Calculated properties

clean Ru(0001), reaction Ru(EtCp)2 → C14H17Ru* + H* (by C-H scission; Ru(EtCp)2 = bis(ethylcyclopentadienyl)ruthenium) at a full inhibitor layer of 1,3-dimethylimidazol-2-ylidene (bound by IMe → C5H7N2* + ½ H2; 3.8 per nm²), less one molecule per cell,, A = 1.57 nm² per cell | r²SCAN+rVV10 | net Bader charge of the reacting Ru atom at the TS: 0.08 e | net Bader charge of the reacting C atom at the TS: -0.24 e | net Bader charge of the reacting H atom at the TS: -0.01 e